{"formula": "TaSi₂C₃", "sg": "#156", "case": "+1.5% uniaxial strain parallel to [0001]", "xc": "PBEsol", "density of states within about 0.2 eV of the Fermi energy [states/eV per atom]": 0.418, "strain energy [meV atom⁻¹]": 3.241, "tension-positive uniaxial stress [GPa]": 5.877}